DFT results

Cd4ZnSTe4 (Cm), Br substituting for Te (site 2 of 4), 1 in 12
functional: LDA
remark: doubtful
energy of substitution: 0.09 eV

UAu2Al2(110) surface (Cmme), 4.3 Å film
functional: PBEsol+SOC
remark: not the ground state
net magnetization: 0.53 μ_B/atom

GeTe2(110) surface (I-42d), 6.2 Å film
functional: HSE12
remark: doubtful
work function Φ: 4.92 eV

BeSnSb2(110) surface (I-42d), 10.7 Å film
functional: HSE06
electron affinity (EA): 4.44 eV

cinnabar-type HgSe (P3221), Re substituting for Hg, 1 in 12
functional: HSE06
remark: doubtful: the run may have ended in a false, metastable or unconverged electronic or spin state
calculated energy gap between occupied and unoccupied states: 0.000 eV

Zr4CoGa(101) surface (P4/mcc), 8.3 Å film
functional: LDA
work function Φ: 3.85 eV

Sc3Ru2Ni (P4/mmm), neutral interstitial H atom (H_i), 24-atom cell
functional: HSE06
D(E) averaged from about 0.4 eV below to about 0.4 eV above E_F: 0.322 states/eV per atom

ScInS3 (Cmc21), 2D sheet, 2 layers
functional: HISS
VBM depth below vacuum: 7.55 eV

RuRh3(111) surface (Pm-3m), 8.7 Å film
functional: PBEsol
E_surf: 2.53 J m⁻²

Hf3SnO8 (P2), Hf-site vanadium (site 1 of 3), 1 in 6
functional: PBEsol
energy of substitution: 4.05 eV

Li2IrSi3 (P63/mmc), neutral N interstitial, 36-atom cell, from the pure elements
functional: MS-PBEl
remark: doubtful: it includes the strain energy of another functional's geometry
formation energy E_f: 0.57 eV

ordered W0.5Mo0.5RhCo2 (Amm2), neutral W vacancy defect (Vac_W), 32-atom cell, from the pure elements
functional: PBEsol
formation energy E_f: 3.73 eV

MgLaNi4 (F-43m), Zn substituting for Mg, 1 in 4
functional: PBEsol
energy of substitution: 0.08 eV

SrCa2Al, (110) slab, about 8 Å thick (on the ordered crystal's own axes), with La for the outermost Ca
functional: PBEsol
calculated bandgap: 0.00 eV

YAu, (100) film, about 11 Å thick, with Pd for the outermost Au
functional: r²SCAN
D(E) averaged from about 0.2 eV below to about 0.2 eV above E_F: 0.633 states/eV per atom

Sc2NiIn2Sn4(100) surface (Cmmm), 8.5 Å film
functional: LDA
remark: doubtful: it includes the strain energy of another functional's geometry
E_surf: 1.12 J m⁻²

ordered Zr3In0.75Ga0.25 (P4/mmm), neutral Zr-on-In antisite (Zr_In) (site 1 of 2), 32-atom cell, from the pure elements
functional: SOGGA11
remark: doubtful: it includes the strain energy of another functional's geometry
formation energy E_f: 1.67 eV

ordered Ta0.5Nb0.5Al (P4/mmm), Ta-site Mo (Mo_Ta), 1 in 8
functional: r²SCAN
lattice parameter along the a axis: 3.979 angstrom
c lattice constant: 4.174 angstrom
average distance from the impurity site to the 12 nearest atoms: 2.841 angstrom
change in average atomic volume: -0.539 %

Sr4ZnIn, (110) film, about 8 Å thick, with Al for the outermost In
functional: r²SCAN
work function Φ: 2.81 eV

ordered Cu2GeSe0.5S2.5 (P1)
functional: r²SCAN
electron effective mass m*: 0.10 m0

Pd4Al(001) surface (P213), 13.2 Å film
functional: LDA
work function Φ: 4.93 eV

ZrTaIr2(110) surface (P4/mmm), 6.3 Å film
functional: HSE06
calculated bandgap: 0.00 eV

PtAg5 (P-6m2), Au substituting for Ag (site 2 of 3), 1 in 20
functional: SevenNet-0 (machine-learned potential)
energy of substitution: -0.19 eV

Ge2SnTe4 (C2/m), (110) surface, 11.6 Å film
functional: r²SCAN
D(E) averaged from about 0.2 eV below to about 0.2 eV above E_F: 0.180 states/eV per atom

Zr2CuAu3 (P4mm)
functional: r²SCAN
lattice parameter along the a axis: 3.516 angstrom
c lattice constant: 8.724 angstrom
ρ: 12.89 g/cm3
average nearest-neighbor distance ⟨d_NN⟩: 2.816 angstrom
average distance d_avg from Zr to the 10 nearest atoms: 2.891 angstrom

MgZrRuRh (F-43m)
functional: r²SCAN
formation enthalpy: -0.60 eV per atom

Sc5ZrAu4 (P4/mmm)
functional: HSE06
remark: doubtful: it includes the strain energy of another functional's geometry
formation enthalpy: -0.67 eV per atom

AgSnMnTe3(010) surface (P21/m), 8.1 Å film
functional: PBEsol
E_surf: 0.37 J m⁻²

Na2TiTeO6 (R3), neutral Ti vacancy defect (Vac_Ti), 40-atom cell
functional: MS-PBEl
net spin magnetisation per cell: 4 μB
largest atomic spin magnetic moment: 0.606 μB

SrThBr6, Br-site S (S_Br) (next to 2 Th) in a sheet, 1 in 24
functional: PBEsol
energy of substitution: 2.00 eV

InAl3GaBP6 (Cm)
functional: HSE06
formation enthalpy: -0.41 eV per atom

MgCd2Se3(10-10) surface (P-3m1), 13.7 Å film
functional: HSE06
E_surf: 0.52 J m⁻²